Simulation summary

Formula, Symmetry, Method, Result
Ti3Ni2Au3, P-62m, r2SCAN meta-GGA, elastic modulus c11 277 GPa; elastic modulus c12 136 GPa; elastic modulus c13 120 GPa; elastic modulus c33 210 GPa; elastic modulus c44 54.8 GPa
Li4 P1 Te1, "P-1, no. 2", r2SCAN meta-GGA, density of states effective mass for electrons 1.9 m₀; N_C (300 K) 6.4e+19 cm^-3; energy separation between the two lowest conduction bands 0.27 eV; valence-band hole effective mass 1.1 m₀; valence band DOS mass 2.5 m₀; valence band effective density of states N_v at 300 K 1e+20 cm^-3
natrochalcite-type NaNi2Mo2O10H3, -, r2SCAN+U, ΔE_hull 0.0 meV atom⁻¹; ρ_calc 4.16 g/cm^3
Al1 Hf1 Ir1 Rh1, "I-4m2, no. 119", r2SCAN meta-GGA, heat of formation -1.09 eV/atom
Al5 Ni4 V1, "P4/mmm, no. 123", r2SCAN meta-GGA, elastic modulus c11 240 GPa; elastic modulus c12 106 GPa; elastic modulus c13 126 GPa; elastic modulus c33 200 GPa; elastic modulus c44 136 GPa; elastic modulus c66 103 GPa
Al1 S6 Ti3, "C2/c, no. 15", r2SCAN meta-GGA, atomic volume 17.9 A^3/atom
Cu1 Ga2 Pd3, "Ibam, no. 72", r2SCAN meta-GGA, atomic volume 14.6 A^3/atom
Ge2 Se3 Si1 Y6, "C2/m, no. 12", r2SCAN+rVV10, number of electrons in occupied 4d states per Y atom 2.0; number of electrons in occupied 4s states per Ge atom 1.4; centre of gravity of the occupied Ge 4s states with respect to the Fermi energy -7.84 eV; number of electrons in occupied 4p states per Ge atom 3.3; centre of gravity of the occupied Ge 4p states with respect to the Fermi energy -1.36 eV; number of electrons in occupied 3p states per Si atom 3.3
BaSrAu, Pbca, r2SCAN meta-GGA, electronic density of states at the Fermi level N(E_F) 0.92 per eV per atom
AcRhSnO6, P-31c, r2SCAN meta-GGA, Rh-site V_zz -16.5 ×10²¹ V/m²; EFG asymmetry parameter η at the Rh site 0.00; Ac-site V_zz -14.3 ×10²¹ V/m²; EFG asymmetry parameter η at the Ac site 0.00; Sn-site V_zz 4.26 ×10²¹ V/m²; EFG asymmetry parameter η at the Sn site 0.00
La2MgIr3Ga4, P-4m2, r2SCAN meta-GGA, closest Ir–Ga contact distance 2.54 Å; closest Mg–Ga contact distance 2.61 Å; closest La–Ir contact distance 3.20 Å
Mg1 O6 Rh1 Sr2, "I4/m, no. 87", r2SCAN shifted to the HSE06 gap, "n_o(589 nm) 2.37; n (E ∥ c, λ = 589 nm) 1.76"
B1 F1 N2 Sr2, "Pnma, no. 62", HSE06 hybrid DFT, calculated direct band gap 3.74 eV; calculated E_gap with SO coupling 3.74 eV
As1 Ca1 Co2 P1, "I4mm, no. 107", r2SCAN meta-GGA, average Bader volume per Ca atom 12.6 Å3; average Bader volume per Co atom 12.4 Å3; average Bader volume per As atom 20.2 Å3; average Bader volume per P atom 18.2 Å3
Ac2 Ag1 Au3, "Pmm2, no. 25", r2SCAN meta-GGA, ε_1 at 633 nm -14; dielectric loss factor ε″ at 633 nm wavelength 10
LiInI4, P21/c, r2SCAN+rVV10, ΔE_hull 0.0 meV atom⁻¹; E_coh per atom 2.55 eV/atom; ρ_calc 4.61 g/cm^3; ΔE_f with SOC -0.854 eV/atom